Computed values

Ti6CoCu5 in C2/m, (001) surface plane, 12.6 Å thick film
functional: r²SCAN
mean density of states in a window of roughly ±0.2 eV centred on E_F: 0.796 states/eV per atom
spin polarization near the Fermi level: 29.33 %
maximum site-projected spin moment: 1.519 μB

HfTi5Te18 in P1
functional: rVV10
mean density of states in a window of roughly ±0.4 eV centred on E_F: 0.407 states/eV per atom
mixing enthalpy with respect to P21/m HfTe3 and P21/m TiTe3: 2.461 meV atom⁻¹

Ca3Pt2Au in Cmmm, (010) surface plane, 14.7 Å thick film
functional: GGA-PBEsol
E_surf: 0.83 J m⁻²

BaZn3Ga in I4mm
functional: GGA-PBEsol
C33: 70.99 GPa
C44: 32.67 GPa
isotropic Poisson ratio (VRH): 0.299
longitudinal wave velocity of the polycrystalline aggregate: 3.688 km s⁻¹
polycrystalline transverse sound velocity: 1.974 km s⁻¹
Debye temperature from elastic wave velocities: 237.4 K

Mg2CdZn3O6 in Pm, neutral Mg vacancy (VMg) (site 1 of 2), 24-atom simulation cell
functional: DD-RSH-CAM
calculated occupied-unoccupied gap: 1.580 eV
total spin moment m_s of the cell: 2 μB
maximum site-projected spin moment: 0.815 μB

Sr3Bi2Se6 in R-3m, neutral Se vacancy (VSe) (next to 6 Sr), 33-atom simulation cell
functional: r2SCAN+D3(BJ)
calculated occupied-unoccupied gap: 0.000 eV

TiRh2Al8 in Immm
functional: r²SCAN
unit cell dimension a: 3.911 Å
cell parameter along the b axis: 7.531 Å
unit cell dimension c: 11.43 Å

ScTaGa in P4/nmm, (001) surface plane, 14.9 Å thick film
functional: PBEsol+SOC
remark: doubtful
mean density of states in a window of roughly ±0.2 eV centred on E_F: 0.576 states/eV per atom

Ba2SbTe5 in I4mm, Sn substituting for Sb (SnSb), substituted fraction x = 1/4
functional: HSE12s
mean density of states in a window of roughly ±0.4 eV centred on E_F: 0.180 states/eV per atom

NbSn2S6 in P-31m, sheet, 3 layers
functional: r2SCAN+D3(BJ)
cleavage energy: 0.25 J m⁻²

Li2Cu2TeO6 in C2/m, Hg substituting for Li (HgLi), substituted fraction x = 1/8
functional: r²SCAN
substitution energy E_sub: 4.91 eV

SbTeSe in C2/m, Pb substituting for Sb (PbSb), substituted fraction x = 1/12
functional: SG4
remark: doubtful: it includes the strain energy of another functional's geometry
substitution energy E_sub: 0.11 eV